At the DFT-PBEsol level, Sn3Si7 in R3m, No. 160 ((0001) biaxial strain, ε = -2%) shows an E_strain of 9.536 meV per atom and an average of the two in-plane principal stresses (tension taken as positive) of -3.244 GPa. According to DFT-PBEsol, a 2D sheet of W3MoS8 (uniaxial strain of -2% in the sheet plane, transverse to the shortest primitive vector) has an E_strain of 5.587 meV per atom and a uniaxial stress (tension positive) of -3.055 N/m. According to GFN1-xTB (tight binding), GaAlP2 in P-4m2 (-1.5% uniaxial strain along [100]) has an E_strain of 1.607 meV per atom and a stress along the uniaxial loading direction (positive for tension) of -1.593 GPa. According to rev-vdW-DF2, a 2D sheet of Hf2TiS3Se3 (under an in-plane biaxial strain of +3%) has an E_strain of 18.73 meV per atom and an average in-plane stress (tensile positive) of 2.476 N/m. According to PET-MAD-S 1.6 (machine-learned potential), Ta4WVC6 in P3m1, No. 156 ((0001) biaxial strain, ε = -3.6%) has an E_strain of 38.75 meV per atom and an average of the two in-plane principal stresses (tension taken as positive) of -17.58 GPa. At the PET-OMat-S (machine-learned potential) level, In5P3As2 in R3m, No. 160 ((0001) biaxial strain, ε = -2.4%) shows an E_strain of 12.33 meV per atom and an average of the two in-plane principal stresses (tension taken as positive) of -3.048 GPa. At the MACE-MPA-0 (machine-learned potential) level, YSc2In2N5 in Immm (+2% biaxial strain in the (100) plane, other dimensions held) shows an E_strain of 12.47 meV per atom and an average of the two in-plane principal stresses (tension taken as positive) of 7.503 GPa. At the SevenNet-l3i5 (machine-learned potential) level, Hg2Zn4Se3Te3 in P3m1 (+4.5% shear strain between [11-20] and [0001]) shows an E_strain of 2.469 meV per atom and a τ_shear of 0.605 GPa.